DFT results

B3LYP-D4/C-PCM run on second intermediate in the aqueous cleavage of the Si-O bond of Si(OSiH3)2F-OSiH3 (a cluster model of SiO2) by HF with H3O⁺, 3 further explicit waters, etchant at 1 mol/L, its parts already together, associative path; at this point: adduct finished: length of the Si–O bond to the leaving group = 1.925 Å
r2SCAN run on V_O filled by two H in low-density amorphous InGaZnO4 (mass density 5.53 g/cm³), per-site values, averaged (remark: a learned potential made the glass; not checked against measurements) finished: lowest elementary-step migration energy of metal-bound H to another metal, charge 0 = 0.88 eV, lowest energy barrier for two metal-bonded hydrogen atoms to combine into H2 in a single hop (charge state 0) = 1.41 eV, minimum single-hop activation energy for 2 M–H → M–H + OH (q = 0) = 1.54 eV
a collision-limit estimate on ωB97M(2)//PBE0-D3(BJ) run on the gas-phase reaction SnMe3I → SnMe3 + I (remark: not checked against measurements) finished: upper-limit estimate of log10(k∞ / s⁻¹) at T = 200 °C = -16.5, upper-limit estimate of log10(k∞ / s⁻¹) at T = 300 °C = -10.8, upper-limit estimate of log10(k∞ / s⁻¹) at T = 400 °C = -6.7
r2SCAN run on α-quartz silica, N–C defect pair (N_O–C_O), charge 0, C1 symmetry, atom: the defect's N, with 1 C and 2 Si as neighbours finished: on-site force constant along the stiffest axis (all other atoms fixed) = 38.6 eV/Å², self-force constant along the middle principal axis with the rest of the lattice frozen = 33.4 eV/Å², smallest eigenvalue of the on-site force-constant matrix with all other atoms held fixed = 8.44 eV/Å²
r²SCAN with semicore states run on amorphous In-Ga-O with In:Ga = 1:1, Ga atom (bonded to 4 O at 1.84 to 1.89 Å) (the lower in coupling of 2 such), defect-free, melt-quenched sample 4 (remark: such values missed their lab check; a learned potential made the glass) finished: nuclear quadrupole coupling constant C_Q of ⁷¹Ga = -21.5 MHz
PBEsol + Landauer transport run on bcc W(110)/TiN(111)/bcc W(110) junction with 11 atomic layers of N-terminated rock-salt TiN, ordered bottom → top, 10:9:10 lateral supercell, strained ≤1.3%, close-packed directions in parallel (remark: the same calculation in r2SCAN missed its lab check on sharp joins of pure metals; an idealized interface) finished: area-specific resistance = 2.21 fΩ m², mean electron reflection probability = 66.4 %, ballistic Landauer conductance per unit area = 0.3009 ×10¹⁵ S/m²
rev-vdW-DF2//r²SCAN+rVV10 run on non-crystalline HfO2 with 6.7 surface OH groups per square nanometer, reaction [C4H9S]* + HfCl4 → Cl* + [C4H9S]HfCl3 at a full inhibitor layer of butanethiol (bound by BuSH + OH* → C4H9S* + H2O; 3.3 per nm²), less one molecule per cell,, lateral cell area: 1.19 nm² (remark: not checked against measurements; from a constrained structure, not a true saddle; one patch of a glass that a learned potential made; the constraint may raise the top) finished: ETS relative to the separated reactants = -0.75 eV, transition-state energy relative to the adsorbed state = 0.76 eV
PBE0-D3(BJ) run on gas-phase reaction Ga(NMe2)(OiPr)2 → Ga(OiPr)2 + NMe2 (remark: not checked against measurements) finished: bond dissociation energy at 298 K (as an enthalpy) = 287.1 kJ mol⁻¹, ΔrS(298 K, 1 bar) = 186 J/(mol K)